DFT results

At the optB86b-vdW level, Pb₂SSe (P4/nmm, #129) (remark: doubtful: it includes the strain energy of another functional's geometry) shows a formation enthalpy of -0.61 eV per atom. At the WC level, Al₃P₂As (P3m1, #156) shows a formation enthalpy of -0.55 eV per atom. According to PBEsol, GaScO3 (C2/m) has a formation enthalpy of -2.72 eV per atom. According to PBE, HfSi₅N₈ (Pm, #6) (remark: doubtful) has a formation enthalpy of -1.06 eV per atom. According to PBE+D3(BJ), GaScBAs₃ (P6₃mc, #186) has a formation enthalpy of -0.06 eV per atom. At the PBE+D3(BJ) level, AgH₄SbO₄ (P2/m, #10) shows a formation enthalpy of -0.81 eV per atom. According to PBE, Mg₂GeZnO₄ (Amm2, #38) has a formation enthalpy of -1.80 eV per atom. According to PBE, Pb2HfSnO6 (I4/m) has a formation enthalpy of -1.99 eV per atom. According to LDA, LiZnF₃ (lithium zinc fluoride) (Pnma, #62) has a formation enthalpy of -2.82 eV per atom. According to SCAN, Cu₈SbAs₃ (Amm2, #38) (remark: doubtful: it includes the strain energy of another functional's geometry) has a formation enthalpy of 0.01 eV per atom. According to PBEsol, Mg₂Hg₃Se₅ (magnesium mercury selenide) (Imm2, #44) has a formation enthalpy of -0.59 eV per atom. At the PBEsol level, Ga₃NPAs (P3m1, #156) shows a formation enthalpy of -0.18 eV per atom.